Computed values

Compound	Space group	Theory	Largest atomic moment [μB]	Magnetisation [T]	Lead of parallel spins over the best other order [meV per magnetic atom]
monoclinic MgV3O4	C2/m, monoclinic	r²SCAN+U	2.19	0.00	-291